formula & space group & system & theory & DOS within ~0.4 eV of E$_F$ [states/eV per atom] \\
\hline
NbTa$_{15}$ & #65 & Mo-on-Ta substitution (Mo$_\text{Ta}$) (site 2 of 7), 1 in 45 & optB88-vdW & 1.339 \\